DFT results

r²SCAN+rVV10 run on LiCd2InS4 (Cm, no. 8) finished: magnetization M = 0.00 μB per atom
HSE06 run on diaspore-type ScO(OH) finished: enthalpy of formation = -2.74 eV per atom; vs expt.: ScO(OH) (orthorhombic): formation enthalpy = -1093.3 kJ/mol (298 K)